DFT results

Compound & Symmetry & System & Functional & Remark & Highest-frequency Γ mode without LO–TO splitting [cm⁻¹] \\
\hline
BaMgAg$_{2}$Si & I$\bar{4}$m2, #119 & using the BaMgAg$_{2}$Al cell parameters & PET-MAD-S 1.6 (machine-learned potential) & without LO-TO splitting & 210 \\
orthorhombic ZnBaTe2O7 & Ama2, no. 40 & biaxial ε_∥ = -1%, (001) plane & r²SCAN & without LO-TO splitting & 798 \\
MoMn$_{4}$ & I4/m, #87 & - & MACE-MPA-0 (machine-learned potential) & without LO-TO splitting & 197 \\
MgSc$_{2}$Zn & P4mm, #99 & - & GGA-PBEsol & without LO-TO splitting & 238 \\
ZnHgS$_{2}$ & Pmn2$_{1}$, #31 & (001) in-plane biaxial strain of +0.75% & r²SCAN & without LO-TO splitting & 321 \\
CaMg$_{2}$Sb$_{2}$O$_{8}$ & P$\bar{3}$, #147 & - & r²SCAN & without LO-TO splitting & 933 \\
MgCd3SeTe3 & P3m1 & -1.5% uniaxial strain along [11-20] & GGA-PBEsol & without LO-TO splitting & 265 \\
Rb$_{3}$AuI$_{2}$ & I4/mmm, #139 & - & rev-vdW-DF2 & without LO-TO splitting & 89 \\
ZrCu$_{2}$In & Fm$\bar{3}$m, #225 & at p = 8 GPa & GGA-PBEsol & without LO-TO splitting & 214 \\
CuAlSe$_{2}$ & P3m1, #156 & - & PET-MAD-S 1.6 (machine-learned potential) & without LO-TO splitting & 432 \\
SnZn$_{4}$Se$_{5}$ & Imm2, #44 & (001) in-plane biaxial strain of +1% & r²SCAN & without LO-TO splitting & 222 \\
TlF & P4/nmm, #129 & - & vdW-DF3-opt2 & without LO-TO splitting & 209 \\
Cs$_{2}$Cd$_{2}$SSe$_{2}$ & C2/m, #12 & (100) in-plane biaxial strain of +1% & HSE & without LO-TO splitting & 327 \\
RbTl$_{2}$NbSe$_{4}$ & I$\bar{4}$2m, #121 & at p = 3 GPa & GGA-PBEsol & without LO-TO splitting & 318 \\
Ge$_{7}$STe$_{6}$ & R$\bar{3}$m, #166 & using the Sn$_{7}$STe$_{6}$ cell parameters & GGA-PBEsol & without LO-TO splitting & 155 \\
InCdGaF$_{6}$ & P312, #149 & (0001) in-plane biaxial strain of +3.6%, no out-of-plane cell relaxation & GGA-PBEsol & without LO-TO splitting & 466 \\
Au$_{2}$ZrP$_{2}$ & P$\bar{3}$m1, #164 & - & GGA-PBEsol & without LO-TO splitting & 307 \\
Ba2TlAlO5 & Imma & - & GGA-PBEsol & without LO-TO splitting & 768 \\
stannite Cu$_{2}$HgSiTe$_{4}$ & I$\bar{4}$2m, #121 & +0.8% strain applied along the [100] axis & GGA-PBEsol & without LO-TO splitting & 347 \\
LaScAl$_{2}$ & P4/mmm, #123 & - & HSE & without LO-TO splitting & 252 \\
AuAsTe4 & C2/m & at 3 GPa & PET-OMat-S (machine-learned potential) & without LO-TO splitting & 137 \\
NaMg$_{2}$AlTe$_{4}$ & I$\bar{4}$2m, #121 & - & PET-MAD-S 1.6 (machine-learned potential) & without LO-TO splitting & 307 \\
GaAl5PAs5 & P3m1 & +1.2% biaxial strain in the (0001) plane & GGA-PBEsol & without LO-TO splitting & 428 \\
HfTi$_{2}$V$_{6}$Mn$_{3}$ & Immm, #71 & (001) in-plane biaxial strain of -3.6%, no out-of-plane cell relaxation & r²SCAN & without LO-TO splitting & 339 \\
TiRu2IrAl2 & Cmmm & - & HSE & without LO-TO splitting & 368 \\
Zr$_{3}$V$_{2}$Zn & P4/mmm, #123 & using the Zr$_{3}$Ti$_{2}$Zn cell parameters & GGA-PBEsol & without LO-TO splitting & 240 \\
HfMoS3Te & P3m1 & +1.6% biaxial strain in the (0001) plane, other dimensions held & r2SCAN+rVV10 & without LO-TO splitting & 383 \\
As$_{4}$Se$_{3}$ & R$\bar{3}$m, #166 & at p = 1.5 GPa & LDA & without LO-TO splitting & 262 \\
Cd$_{2}$SiTe$_{4}$ & I$\bar{4}$2m, #121 & - & r²SCAN & without LO-TO splitting & 360 \\
ScAuF$_{6}$ & R$\bar{3}$, #148 & - & GGA-PBEsol & without LO-TO splitting & 572 \\
Li2MgTiSe4 & I-4 & - & GGA-PBEsol & without LO-TO splitting & 345 \\
SnGe$_{5}$P$_{6}$ & Cm, #8 & at p = 1.5 GPa & rVV10 & without LO-TO splitting & 354 \\